First-principles data

low-density a-InGaZnO<sub>4</sub> model with ρ = 4.75 g·cm⁻³, O atom (bonded to 2 Ga and 1 Zn at 1.84 to 1.95 Å), pristine, quenched model 5 by HSE06 on r2SCAN geometries (remark: such values missed their lab check; a learned potential made the glass) -> quadrupole coupling C_Q of ¹⁷O 5.21 MHz